* monolayer WS2 on a polar monolayer of α-In2Se3, √7×√7 on 2×2 cells, rotated by 19°, the polar layer strained to fit, the polar layer's dipole away from WS2, which lies on its sixfold side: rev-vdW-DF2 with spin-orbit coupling (remark: not checked against measurements; rough, as the gap is nearly or fully closed) valence band edge of WS2 relative to the vacuum below the polar layer -4.825 eV, conduction band offset (WS2's edge minus the polar layer's) 1.546 eV, conduction band edge of WS2 relative to the vacuum below the polar layer -3.213 eV